Computed values

compound  space group  system  theory  remark  defect formation enthalpy ΔH_f [eV]
HgP₂Sr₂  Cmc2₁  neutral point defect V_Sr (5-fold site), 30-atom cell, chemical potentials of the pure elements  PET-MAD-S 1.6+D3(BJ) (machine-learned potential)  -  4.50
AsSi₂Sr₅  I4/mcm  neutral point defect V_Sr (8-fold site), 32-atom cell, chemical potentials of the pure elements  r2SCAN+SOC  doubtful: it includes the strain energy of another functional's geometry  1.27
Ge₄Ni₃PtRu₃  P3m1  neutral point defect V_Ge (8-fold site), 33-atom cell, chemical potentials of the pure elements  r2SCAN  -  2.91
O₆PbSrTe  P312  neutral point defect Oᵢ, 27-atom cell, chemical potentials of the pure elements  SCAN+rVV10  doubtful: it includes the strain energy of another functional's geometry  1.26